- Nb-doped Σ7 (21-30)[0001] symmetric tilt grain boundary of hcp Ru, substitutional at a Ru site 2.3 Å from the GB plane, one solute per 0.61 nm²: DFT (r2SCAN) (remark: this method missed its lab check) segregation energy from a substitutional site in bulk Ru (negative if bound) -0.49 eV